Calculated properties

Task: estimate the GGA-PBEsol result for LuYO₃ in P6₃/mmc.
Answer: lattice parameter a 3.637 Å, c 12.61 Å, volumetric mass density 7.170 g cm⁻³ and average nearest-neighbor distance 2.173 Å

Task: estimate the PBE+D3(BJ) result for MoWS₄ in P-3m1 ((0001)-plane biaxial strain: -1%).
Answer: lattice parameter a 3.119 Å, c 24.28 Å, volumetric mass density 6.622 g cm⁻³, average nearest-neighbor distance 2.397 Å, shortest S nearest-neighbour distance 2.393 Å and maximum first-shell bond length around sulfur 2.401 Å